[MACE-MPA-0 (machine-learned potential)] Ga2SiS (I-42d): shear modulus (Hill average) = 27.23 GPa, Young's modulus (Hill average) = 71.40 GPa, elastic constant C11 = 100.3 GPa, elastic constant C12 = 52.76 GPa, elastic constant C13 = 46.88 GPa, elastic constant C33 = 79.23 GPa
[DFT (LDA)] monoclinic GaGeTe (gallium germanium telluride) (#12) (remark: doubtful: the gap is so narrow that the bands may be crossed or inverted): calculated smallest direct gap = 0.040 eV
[DFT (LDA)] trigonal Ti3SSe3Te2 (#156): volume = 21.5 Å³/atom
[PET-OMAD-S (machine-learned potential)] hexagonal Zr3CN2 (#189) (remark: without LO-TO splitting): top optical phonon = 505 cm-1
[DFT-PBEsol] cubic Sr2TiGeO6 (#225): Poisson's ratio (Hill average) = 0.234, longitudinal speed of sound in a polycrystal = 7.790 km/s, transverse speed of sound in a polycrystal = 4.587 km/s, elastic Debye temperature = 673.3 K
[DFT-PBEsol] trigonal LiRhS2 (#164): bulk modulus = 75 GPa
[r2SCAN+SOC] tetragonal BaMgPd2Zn (#119): density of states within about 0.2 eV of the Fermi level = 0.351 states/eV per atom
[PET-OMAD-S (machine-learned potential)] orthorhombic SnSi5 (#44): elastic Debye temperature = 412.9 K